Q: What does PBEsol+DMFT give for IrNi4 in I4/m?
A: The largest paramagnetic-state d-shell local moment at long times is 0.174 μB, the highest instantaneous on-site magnetic moment of the d electrons is 1.052 μB and the quasiparticle mass enhancement is 1.555.

Q: What does PBEsol+DMFT give for V substituting for Cr in CrRhAs in P31m (1 in 9) (remark: not the ground state)?
A: The largest paramagnetic-state d-shell local moment at long times is 3.884 μB and the highest instantaneous on-site magnetic moment of the d electrons is 4.047 μB.

Q: What does PBEsol+DMFT give for substitutional tin on the gallium site in orthorhombic Al1 Ga1 Ni1 O4 in #74 (1 in every 4 substituted) (remark: not the ground state)?
A: The largest paramagnetic-state d-shell local moment at long times is 1.874 μB and the highest instantaneous on-site magnetic moment of the d electrons is 1.910 μB.

Task: estimate the PBEsol+DMFT result for tetragonal Li2 Mn1 Se4 Sn1 in #82.
Answer: largest paramagnetic-state d-shell local moment at long times 4.792 μB and highest instantaneous on-site magnetic moment of the d electrons 4.814 μB

Q: What does PBEsol+DMFT give for a neutral native oxygen interstitial in orthorhombic nickel(II) sulfate (NiSO₄) in #63 (48-atom supercell) (remark: not the ground state)?
A: The largest paramagnetic-state d-shell local moment at long times is 1.886 μB and the highest instantaneous on-site magnetic moment of the d electrons is 1.916 μB.

Task: estimate the PBEsol+DMFT result for the (112̄0) facet of rhombohedral Hg1 Mn1 Se2 in #166 (d_slab = 6.7 Å).
Answer: largest paramagnetic-state d-shell local moment at long times 3.566 μB and highest instantaneous on-site magnetic moment of the d electrons 3.742 μB

Task: estimate the PBEsol+DMFT result for tetragonal Co1 Fe6 Ni1 in #123.
Answer: largest paramagnetic-state d-shell local moment at long times 2.015 μB and highest instantaneous on-site magnetic moment of the d electrons 2.458 μB

Q: What does PBEsol+DMFT give for substitutional molybdenum on the silicon site in orthorhombic Cu2 Mg1 S4 Si1 in #31 (1 in every 4 substituted)?
A: The largest paramagnetic-state d-shell local moment at long times is 1.714 μB and the highest instantaneous on-site magnetic moment of the d electrons is 2.236 μB.

Task: estimate the PBEsol+DMFT result for hexagonal As1 Co1 Ni1 in #189.
Answer: largest paramagnetic-state d-shell local moment at long times 0.277 μB, highest instantaneous on-site magnetic moment of the d electrons 1.431 μB and quasiparticle mass enhancement 1.540

Task: estimate the PBEsol+DMFT result for monoclinic ordered MoVSe₃.₅Te₀.₅ in #8.
Answer: largest paramagnetic-state d-shell local moment at long times 0.701 μB and highest instantaneous on-site magnetic moment of the d electrons 1.945 μB

Task: estimate the PBEsol+DMFT result for the (110) surface of beta-Co2As2O7 in C2/m (5.0 Å film).
Answer: largest paramagnetic-state d-shell local moment at long times 2.927 μB and highest instantaneous on-site magnetic moment of the d electrons 2.942 μB

Task: estimate the PBEsol+DMFT result for orthorhombic Hf2 Nb1 O8 Ti1 in #65.
Answer: largest paramagnetic-state d-shell local moment at long times 0.945 μB and highest instantaneous on-site magnetic moment of the d electrons 1.351 μB

Task: estimate the PBEsol+DMFT result for WFe4Al in F-43m.
Answer: largest paramagnetic-state d-shell local moment at long times 0.867 μB and highest instantaneous on-site magnetic moment of the d electrons 1.976 μB

Q: What does PBEsol+DMFT give for K2H6CoP2O8 in C2/m?
A: The largest paramagnetic-state d-shell local moment at long times is 2.889 μB and the highest instantaneous on-site magnetic moment of the d electrons is 2.908 μB.

Q: What does PBEsol+DMFT give for substitutional ruthenium on the indium site in hexagonal InGaO₃ in #194 (1 in every 6 substituted)?
A: The largest paramagnetic-state d-shell local moment at long times is 0.957 μB and the highest instantaneous on-site magnetic moment of the d electrons is 1.372 μB.

Q: What does PBEsol+DMFT give for monoclinic As1 H2 Mn1 O5 in #15 (remark: not the ground state)?
A: The largest paramagnetic-state d-shell local moment at long times is 3.921 μB and the highest instantaneous on-site magnetic moment of the d electrons is 3.996 μB.

Task: estimate the PBEsol+DMFT result for substitutional chlorine on the sulfur site in 2H-niobium disulfide (1 in every 16 substituted).
Answer: largest paramagnetic-state d-shell local moment at long times 0.213 μB and highest instantaneous on-site magnetic moment of the d electrons 1.694 μB

Task: estimate the PBEsol+DMFT result for tetragonal Al3 Fe2 Pt1 in #123.
Answer: largest paramagnetic-state d-shell local moment at long times 0.336 μB, highest instantaneous on-site magnetic moment of the d electrons 1.636 μB and quasiparticle mass enhancement 1.443

Task: estimate the PBEsol+DMFT result for substitutional gallium on the iron site in orthorhombic iron(II) sulfate (FeSO₄) in #62 (1 in every 8 substituted).
Answer: largest paramagnetic-state d-shell local moment at long times 3.884 μB and highest instantaneous on-site magnetic moment of the d electrons 3.901 μB

Task: estimate the PBEsol+DMFT result for substitutional bromine on the sulfur site (site 3 of 4) in monoclinic S4 V1 Zr1 in #7 (1 in every 16 substituted).
Answer: largest paramagnetic-state d-shell local moment at long times 1.517 μB and highest instantaneous on-site magnetic moment of the d electrons 2.156 μB

Q: What does PBEsol+DMFT give for substitutional lead on the tin site in tetragonal ordered Ru₂ZnSn₀.₅Ge₀.₅ in #123 (1 in every 4 substituted)?
A: The largest paramagnetic-state d-shell local moment at long times is 0.193 μB and the highest instantaneous on-site magnetic moment of the d electrons is 1.437 μB.

Task: estimate the PBEsol+DMFT result for a neutral strontium vacancy defect (site 1 of 2) in orthorhombic Ga1 O8 Ru1 Sr4 in #65 (28-atom supercell) (remark: not the ground state).
Answer: largest paramagnetic-state d-shell local moment at long times 1.482 μB and highest instantaneous on-site magnetic moment of the d electrons 2.125 μB

Q: What does PBEsol+DMFT give for Te substituting for B in Cr2B in I4/mcm (1 in 8)?
A: The largest paramagnetic-state d-shell local moment at long times is 0.316 μB and the highest instantaneous on-site magnetic moment of the d electrons is 1.990 μB.

Task: estimate the PBEsol+DMFT result for substitutional lutetium on the hafnium site in trigonal Hf1 S4 V1 in #164 (1 in every 6 substituted).
Answer: largest paramagnetic-state d-shell local moment at long times 0.981 μB and highest instantaneous on-site magnetic moment of the d electrons 1.950 μB

Q: What does PBEsol+DMFT give for tetragonal Ba1 F1 Mn1 P1 in #129?
A: The largest paramagnetic-state d-shell local moment at long times is 2.153 μB and the highest instantaneous on-site magnetic moment of the d electrons is 2.768 μB.

Q: What does PBEsol+DMFT give for Zr substituting for Hf in CrHfAs2 in P-3m1 (1 in 8)?
A: The largest paramagnetic-state d-shell local moment at long times is 3.281 μB and the highest instantaneous on-site magnetic moment of the d electrons is 3.534 μB.

Task: estimate the PBEsol+DMFT result for tetragonal Hf1 Nb2 Si2 in #127.
Answer: largest paramagnetic-state d-shell local moment at long times 0.062 μB, highest instantaneous on-site magnetic moment of the d electrons 1.710 μB and quasiparticle mass enhancement 1.058

Task: estimate the PBEsol+DMFT result for rhombohedral C2 Nb1 V2 in #166.
Answer: largest paramagnetic-state d-shell local moment at long times 0.120 μB and highest instantaneous on-site magnetic moment of the d electrons 1.769 μB

Q: What does PBEsol+DMFT give for substitutional copper on the iron site in Ba₂FeWO₆ double perovskite in #225 (1 in every 4 substituted)?
A: The largest paramagnetic-state d-shell local moment at long times is 3.817 μB and the highest instantaneous on-site magnetic moment of the d electrons is 3.847 μB.

Q: What does PBEsol+DMFT give for substitutional lead on the bismuth site in rhombohedral Bi1 In1 Ni2 O6 in #146 (1 in every 4 substituted)?
A: The largest paramagnetic-state d-shell local moment at long times is 1.658 μB and the highest instantaneous on-site magnetic moment of the d electrons is 1.785 μB.

Task: estimate the PBEsol+DMFT result for the (110) facet of cubic Co1 Mn1 Rh1 Zn1 in #216 (d_slab = 6.1 Å).
Answer: largest paramagnetic-state d-shell local moment at long times 3.727 μB and highest instantaneous on-site magnetic moment of the d electrons 3.851 μB

Q: What does PBEsol+DMFT give for Sr2CaNi9 in R3m?
A: The largest paramagnetic-state d-shell local moment at long times is 0.286 μB, the highest instantaneous on-site magnetic moment of the d electrons is 0.980 μB and the quasiparticle mass enhancement is 2.017.